Calculated properties

At the HSE06 level, N substituting for O, with F added, near the a-Al2O3/a-InGaZnO4 interface (0.2 Å into the amorphous InGaZnO4 from interface 1) (remark: one site in one model; one charge is only metastable; the glass itself may hold the carrier; includes a wider rearrangement of the stack; its depth differs with its charge; this method missed its lab check) shows a (+4/+3) charge transition level above the VBM of amorphous InGaZnO4 of 3.21 eV and a (+4/+1) charge transition level above the VBM of amorphous InGaZnO4 of 2.63 eV.
At the HSE06 level, a Ga vacancy near the interface of amorphous SiO2 on amorphous InGaZnO4 (model 2) (2.4 Å into the amorphous InGaZnO4 from interface 1) (remark: one site in one model; the glass itself may hold the carrier; the defect moves or rebonds away from this site; includes a wider rearrangement of the stack; this method missed its lab check) shows a (+1/-1) charge transition level above the VBM of amorphous InGaZnO4 of 1.89 eV and a (-1/-3) charge transition level above the VBM of amorphous InGaZnO4 of 1.92 eV.